r2SCAN meta-GGA predicts that a neutral missing S atom in rhombohedral AuTa14S2 (R-3) (μ_S at the S-rich limit) has a defect formation enthalpy ΔHf of 3.30 eV.
r2SCAN+rVV10 gives a neutral missing Pd atom in triclinic PdK4P2S8 (P-1) (μ_Pd at the Pd-rich limit) a defect formation enthalpy ΔHf of 2.56 eV.
r2SCAN meta-GGA gives a neutral Al vacancy in Zr3Al4C6 (R-3m) (site 6c at 0 0 0.23, Al-rich) a defect formation enthalpy ΔHf of 2.98 eV.
r2SCAN meta-GGA predicts that a neutral missing Ba atom in 6H-RuBaO3 (P63/mmc) (4f position, fractional coordinates 1/3, 2/3, 0.09, barium-rich environment) has a defect formation enthalpy ΔHf of 6.21 eV.
r2SCAN+rVV10 predicts that a neutral Te vacancy in TiGeTe6 (C2/m) (site 4i at 0.35 0 0.98, Te-rich) has a defect formation enthalpy ΔHf of 0.67 eV.
r2SCAN+rVV10 gives a neutral Bi vacancy in Bi2Se2S (R-3m) (Bi-rich) (remark: ends as Se on Bi's site beside a vacancy of Se) a defect formation enthalpy ΔHf of 2.90 eV.
r2SCAN meta-GGA gives a neutral missing Si atom in orthorhombic Pd4Si (Cmmm) (μ_Si at the Si-rich limit) a defect formation enthalpy ΔHf of 3.52 eV.
r2SCAN meta-GGA gives a neutral missing Hf atom in trigonal Hf2CN4 (P-3m1) (μ_Hf at the Hf-rich limit) a defect formation enthalpy ΔHf of 10.26 eV.
r2SCAN meta-GGA predicts that a neutral Si vacancy in Ni4GeSi3 (P21/m) (site 2e at 0.18 0.25 0.79, Si-rich) has a defect formation enthalpy ΔHf of 1.57 eV.
r2SCAN meta-GGA predicts that a neutral missing Gd atom in cubic Al5Gd3O12 (Ia-3d) (μ_Gd at the Gd-rich limit) has a defect formation enthalpy ΔHf of 14.56 eV.
r2SCAN meta-GGA gives a neutral missing Ag atom in monoclinic AgPS3 (C2/m) (μ_Ag at the Ag-rich limit) a defect formation enthalpy ΔHf of 0.94 eV.
r2SCAN meta-GGA predicts that a neutral missing Rh atom in tetragonal Rh2BaGe2 (I4/mmm) (μ_Rh at the Rh-rich limit) has a defect formation enthalpy ΔHf of 1.85 eV.
r2SCAN meta-GGA gives a neutral missing Sc atom in trigonal Mg3Sc9O2 (P-3m1) (Wyckoff position 6i (0.17, 0.83, 0.33), Sc-rich limit) a defect formation enthalpy ΔHf of 1.50 eV.
r2SCAN meta-GGA gives a neutral missing Ca atom in tetragonal Co2CaGe2 (I4/mmm) (μ_Ca at the Ca-rich limit) a defect formation enthalpy ΔHf of 3.42 eV.
r2SCAN meta-GGA predicts that a neutral missing O atom in tetragonal TiHf2O6 (P42/mnm) (oxygen-rich environment, lattice site 4f at (x, y, z) = (0.3, 0.3, 0)) has a defect formation enthalpy ΔHf of 6.62 eV.
r2SCAN meta-GGA predicts that a neutral missing O atom in cubic TiSrO3 (μ_O at the O-rich limit) has a defect formation enthalpy ΔHf of 5.01 eV.